First-principles data

a single Zr adatom on bare CoSi2(111), ending in a Si-Co-Si trilayer was studied in r²SCAN+rVV10, where its d(ad–Si), shortest, most stable site equals 2.59 Å, its height h at the preferred adsorption site, above the top atom of the clean surface equals 1.13 Å, its net atomic charge from Bader analysis at the most stable site equals 1.44 e and its absolute Hirshfeld spin moment of the adatom at its most stable site equals 0.00 μ_B.

An O atom (neighbours Zn at 1.88 Å (which has 4 O), In at 2.05 Å (5 O), In at 2.09 Å (6 O); 3.1 Å from the defect) at interstitial H (charge -1; as H on metal; nearest metals In at 1.8 Å, In at 2.0 Å, Zn at 2.5 Å, Zn at 2.7 Å and In at 2.9 Å) in a-In–Ga–Zn–O with cation ratio In:Ga:Zn = 5:1:3 was studied in r2SCAN meta-GGA (remark: not checked against measurements; a learned potential made the glass; usually not the lowest form at this charge; without the cell's charged background, about 0.2 eV higher per unit of positive charge; with the core hole its sign may differ), where its O 1s binding energy shift without final-state effects, relative to the O average in the defect-free film equals -0.38 eV and its initial-state O 1s core-level binding energy shift relative to the same atom in the defect-free structure equals -0.62 eV.

Within PBEsol + non-self-consistent spin-orbit coupling on rescaled r²SCAN geometries, a freestanding (100) thin film (t = 0.69 nm) of NbAs (I41md) (4 layers of atoms, upper face decorated with ordered fluorine adatoms (2.4 nm⁻²), J ∥ [001], T = 300 K) (remark: not checked against measurements; a slightly lower magnetic state may exist; for the clean film: a slightly lower magnetic state may exist) is found to have a ballistic conductance normalised by that of the bare film for the same transport direction of 0.943.

Within HSE06 hybrid DFT, a vacancy of Zr in ZrSiO4 (I41/amd) (net spin 1 μB at charge -1 and 0 μB at charge -2) (remark: one charge is never the lowest (negative U); such values missed their lab check) is found to have an E(q = -1, Req of q = -2) − E(q = -1, Req of q = -1) of 1.12 eV, a Huang-Rhys parameter for charge state -1, from the relaxed geometry of charge state -2 of 22, an effective harmonic phonon energy of the q = -1 potential energy curve in the -1/-2 configuration coordinate diagram of 43 meV, an E(q = -2, Req of q = -1) − E(q = -2, Req of q = -2) of 1.52 eV, a Huang-Rhys parameter for charge state -2, from the relaxed geometry of charge state -1 of 27 and an effective harmonic phonon energy of the q = -2 potential energy curve in the -1/-2 configuration coordinate diagram of 52 meV.

An O atom (bonded to 3 In; 3.89 Å from the defect) at an O vacancy with one H 3.2 Å away (charge -1; as H on metal; the missing O was bonded to 1 In, 1 Ga and 2 Zn; the metals nearest to the vacant site are Ga at 1.5 Å, In at 1.9 Å, Zn at 2.2 Å, In at 3.0 Å and In at 3.6 Å) in a-In–Ga–Zn–O with cation ratio In:Ga:Zn = 2:1:2 was studied in HSE06 on r²SCAN geometries (remark: such values missed their lab check; a learned potential made the glass; metals trap two of the electrons, and in HSE06 such forms are almost never as stable as charge +1), where its C_Q(¹⁷O) equals 5.10 MHz.

The band of the wag of GeH2 bonded to C and Si (mixed with the rock of CH3 bonded to Ge; one mode per cell) at the reacting site after the step GeH3CH3(g) → GeH2CH3* + H* (at the two atoms of one dimer (bare Si and bare Si)) on bare silicon (001) surface with a 2×1 reconstruction (lateral cell size 2.4 nm²) was studied in r²SCAN+rVV10 (remark: not checked against measurements; the product may have lower forms), where its out-of-plane IR intensity per cell equals 20 km/mol.

An O atom (bonded to 2 Ga and 1 Zn at 1.85 to 1.98 Å) in a-GaZnO (Ga:Zn = 2:1) (quenched, defect-free, sample ID 6) was studied in LAK on r²SCAN geometries (remark: such values missed their lab check; a learned potential made the glass; the sign means little, as η is near 1), where its C_Q(¹⁷O) equals -4.94 MHz.

Within RPBE on r²SCAN geometries, one impact of a neutral 50 eV Ar atom on rearranged form of amorphous SiO2 with F (incident at 30° from the normal, on a line that passes 1.24 Å from O 2.6 Å below the top and 1.90 Å from Si 4.0 Å below the top, slab at 0 K, at the moment of the greatest force on the projectile) (remark: not checked against measurements; one trajectory, not a mean; a learned potential made the glass) is found to have a P.E. w.r.t. the resting slab and a non-interacting projectile of 8.29 eV.

the aqueous conversion of [WO(C2HO4)(C2O4)2(H2O)]⁻ (pentagonal bipyramidal, singlet, ligand bound by 5 carboxyl O, protonated at carboxyl O) to [WO(C2HO4)(C2O4)2]⁻ (pentagonal bipyramidal, singlet, ligand bound by 6 carboxyl O, protonated at carboxyl O) (balanced by liquid water; ligand, in any protonation state: oxalate) was studied in r²SCAN-D4/SMD//B3LYP-D4 with no outer waters (remark: not checked against measurements), where its standard-state Gibbs free energy change (25 °C) equals -2.9 kJ/mol.

Within rev-vdW-DF2, NbI5 adsorbed on the N(CH3)2-precovered Si-terminated NbSi2(10-12) surface (3.3 N(CH3)2/nm²) (simulation cell of 1.53 nm² in the surface plane) (remark: this method missed its lab check on clean surfaces; an adsorbed state may be short-lived; it may split as it lands; the search may have missed a lower arrangement of the layer) is found to have an adsorption energy penalty vs. the clean surface (positive = weaker binding) of 0.87 eV.

Within TASK, oxygen vacancy with 2 incorporated fluorine atoms near the interface of amorphous HfO2 on amorphous Al2O3 (d_int = 0.1 Å (in a-Al2O3, from interface #1)) (remark: one site in one model; a metastable level in HSE06; includes a wider rearrangement of the stack; its depth differs with its charge; the same calculation in HSE06 missed its lab check) is found to have a (+1/0) charge transition level above the VBM of amorphous HfO2 of 0.29 eV.

Within DFT-LDA, bilayer MoSSe in AbA/AbA stacking with the Se planes facing (bottom layer S-Mo-Se, top layer Se-Mo-S, read upward) (-2% in-plane biaxial strain, sites labeled bottom to top, uppercase for anions and lowercase for cations) (remark: not checked against measurements) is found to have a relative stacking energy (AbA BcB set to zero) of 58.45 meV per unit cell and a distance from the top atomic plane of the lower layer to the bottom atomic plane of the upper layer of 3.826 Å.